Calculated properties

Within r2SCAN ΔSCF, a Zn atom (neighbours O at 1.95, 1.99, 2.00 and 2.24 Å; nearest metal Zn at 2.76 Å; 3.96 Å from the defect) at an O vacancy (charge +2; the missing O was bonded to 2 Ga and 2 Zn; nearest metals Ga at 1.9 Å, Zn at 2.2 Å, Zn at 2.3 Å, Ga at 3.3 Å and Zn at 3.6 Å) in amorphous Ga-Zn oxide (Ga:Zn = 1:1) (remark: not checked against measurements; a learned potential made the glass; includes a lasting rearrangement of the glass; without the cell's charged background, about 0.2 eV higher per unit of positive charge) is found to have a zinc 2p core-level binding energy minus its mean value in the film without defects of 0.83 eV.